Computed values

[an independent-particle absorption spectrum with spin-orbit coupling (PBE, with HSE06's shift)] Cs₂KBiBr₆ [I4/m], gap: HSE06, wavelength: 805, thickness: 500: theoretical energy of the absorption threshold above the fundamental gap, including spin–orbit interaction = 0.00 eV, difference in optical absorption threshold between polarizations including spin-orbit interaction = 0.00 eV, absorption coefficient α at λ = 805 nm (SOC included) = 0.00 per μm, maximum theoretical photovoltaic efficiency of a 500 nm thick absorber layer including spin-orbit coupling = 1.3 %, refractive index at 805 nm including spin-orbit coupling = 1.97, birefringence Δn at 805 nm including spin-orbit coupling = 0.009